First-principles data

Crystal, Space group, Theory, Remark, ω_max(Γ) [cm⁻¹]
BaBe2MgB2O6F2, P-3, PET-OMat-S (machine-learned potential), without LO-TO splitting, 1227